Computed values

1. clinoenstatite (MgSiO3) [P21/c], electrons: r2SCAN + SOC 600 K Seebeck coefficient when doped to 1e+18 carriers per cubic centimeter -478 μV K⁻¹, 600 K Seebeck coefficient when doped to 1e+19 carriers per cubic centimeter -283 μV K⁻¹, 600 K Seebeck coefficient when doped to 1e+20 carriers per cubic centimeter -112 μV K⁻¹
2. BeGeN₂ [#33], free carriers (electrons): r2SCAN + SOC 600 K Seebeck coefficient when doped to 1e+18 carriers per cubic centimeter -454 μV K⁻¹, 600 K Seebeck coefficient when doped to 1e+19 carriers per cubic centimeter -260 μV K⁻¹, 600 K Seebeck coefficient when doped to 1e+20 carriers per cubic centimeter -99 μV K⁻¹